Calculated properties

Calculations on BaCaS2 [R-3m] (+1.6% biaxial strain in the (0001) plane, other dimensions held) with GGA-PBEsol yield a softest optical mode frequency at q = 0 (negative if unstable) of 101.9 1/cm.
Calculations on Cr3Ge [Pm-3n] (-3% biaxial strain in the (001) plane) with PET-OMAD-S (machine-learned potential) yield an energy difference ΔE with respect to the unstrained lattice of 35.35 meV per atom and an average in-plane stress (tensile positive) of -17.19 GPa.
With TM, we obtain for ZnZr [P-3m1] a near-Fermi-level density of states (DOS, window half-width ≈ 0.2 eV) of 0.802 states/eV per atom and a mean Fermi velocity ⟨v$_F$⟩ of 3.286 10⁵ m/s.
Calculations on Pt3S2 [R32] with HISS yield an average volume per atom of 16.6 Å³ per atom.
With r2SCAN+rVV10, we obtain for HfSnSe2Te2 [P3m1] a calculated band gap of 0.00 eV.
Calculations on Sc$_2$InBN$_4$ [Pm, No. 6] with SOGGA yield a softest optical mode frequency at q = 0 (negative if unstable) of -529.9 1/cm.
Calculations on BeZn$_2$S$_3$ [R3m, No. 160] with GGA-PBEsol yield an orientationally averaged refractive index in the long-wavelength limit of 2.411 and a Δn (n$_e$ − n$_o$) of 0.041.
Calculations on LiIn4F5 [I4/m] with r2SCAN+rVV10 yield an average volume per atom of 16.2 Å³ per atom.